DFT results

Measurements on TiO2 (rutile, P42/mnm) find a mean surface energy of 2.2 J/m² (surface enthalpy). Within GGA-PBE, a (10-11)-oriented surface of titania (TiO2) (P6_222, #180) (3.9 Å film) (remark: doubtful: it includes the strain energy of another functional's geometry) is found to have a surface formation energy of 0.53 J/m2.

A (001)-oriented surface of C11b niobium disilicide (16.3 Å film) was studied in GGA-PBEsol (remark: doubtful: it includes the strain energy of another functional's geometry), where its surface formation energy equals 2.00 J/m2.

Within PET-OMat-S (machine-learned potential), a (100)-oriented surface of SnFeAs (Pmn2_1, #31) (7.5 Å film) is found to have a surface formation energy of 0.97 J/m2.

A (100)-oriented surface of Hf4N3 (I4/mmm, #139) (4.5 Å film) was studied in GGA-PBE, where its surface formation energy equals 1.54 J/m2.

In the lab, SiO2 (amorphous) shows a mean surface energy of 0.26 J/m² (siloxane (Si-O-Si) surface). A (001)-oriented surface of rutile-type silicon dioxide (6.7 Å film) was studied in PBE+D3(BJ) (remark: doubtful: it includes the strain energy of another functional's geometry), where its surface formation energy equals 3.11 J/m2.

Within RPBE, a (100)-oriented surface of tetragonal germanium oxide (8.8 Å film) (remark: doubtful: it includes the strain energy of another functional's geometry) is found to have a surface formation energy of 0.44 J/m2.

The (111) surface of Ba2Si (Fm-3m) (18.5 Å film) was studied in r²SCAN, where its surface formation energy equals 0.35 J/m2.

The (001) surface of LiBeAs (P4/nmm) (18.2 Å film) was studied in PBEsol+D3(BJ), where its surface formation energy equals 0.75 J/m2.

Experiment gives HfC (phase not stated) a mean surface energy of 2.13 J/m² (1723 K, multiphase equilibrium). A (110)-oriented surface of rock-salt hafnium monocarbide (6.5 Å film) was studied in LDA (VWN) (remark: doubtful: it includes the strain energy of another functional's geometry), where its surface formation energy equals 3.97 J/m2.

A (11-20)-oriented surface of CuCo (R-3m, #166) (8.6 Å film) was studied in EAM (force field), where its surface formation energy equals 1.99 J/m2.

Within GGA-PBEsol, the (11-20) surface of WC-type NbN (P-6m2) (4.4 Å film) (remark: doubtful: it includes the strain energy of another functional's geometry) is found to have a surface formation energy of 3.21 J/m2.

A (100)-oriented surface of NiCoSi2 (Pmn2_1, #31) (9.4 Å film) was studied in GGA-PBEsol, where its surface formation energy equals 2.32 J/m2.

The (110) surface of Li2ClF (P4/mmm) (7.1 Å film) was studied in SevenNet-0 (machine-learned potential), where its surface formation energy equals -0.07 J/m2.

Within GGA-PBE, the (11-20) surface of K5Cl4Br (R-3m) (4.6 Å film) is found to have a surface formation energy of 0.21 J/m2.

A (010)-oriented surface of Ca2BaF6 (Immm, #71) (5.8 Å film) was studied in GGA-PBE, where its surface formation energy equals 0.69 J/m2.

A (11-20)-oriented surface of ZnCdSe2 (P3m1, #156) (8.4 Å film) was studied in PET-OMAD-S (machine-learned potential), where its surface formation energy equals 0.28 J/m2.

A (10-10)-oriented surface of zincite (zinc(II) oxide) (8.5 Å film) was studied in SevenNet-l3i5+D3(BJ) (machine-learned potential), where its surface formation energy equals 1.14 J/m2.

Within GGA-PBEsol, a (11-20)-oriented surface of ilmenite LN (5.2 Å film) is found to have a surface formation energy of 0.59 J/m2.

Within PET-OMat-S (machine-learned potential), a (10-10)-oriented surface of Ti2CN (P-3m1, #164) (10.4 Å film) is found to have a surface formation energy of 2.25 J/m2.

Within r²SCAN, a (110)-oriented surface of InAgLi2 (F-43m, #216) (4.6 Å film) (remark: doubtful: it includes the strain energy of another functional's geometry) is found to have a surface formation energy of 0.77 J/m2.

A (100)-oriented surface of iron diboride (FeB2) (Pnma, #62) (7.2 Å film) was studied in vdW-DF-cx (remark: doubtful: it includes the strain energy of another functional's geometry), where its surface formation energy equals 3.32 J/m2.

Within DFT-LDA, a (010)-oriented surface of orthorhombic nickel monogermanide (3.5 Å film) (remark: doubtful: it includes the strain energy of another functional's geometry) is found to have a surface formation energy of 1.66 J/m2.

A (11-20)-oriented surface of Si2CGe (P3m1, #156) (3.5 Å film) was studied in GGA-PBEsol, where its surface formation energy equals 0.79 J/m2.

A (001)-oriented surface of distrontium copper trioxide (Sr2CuO3) (Immm, #71) (6.3 Å film) was studied in optB86b-vdW (remark: doubtful: it includes the strain energy of another functional's geometry), where its surface formation energy equals 0.79 J/m2.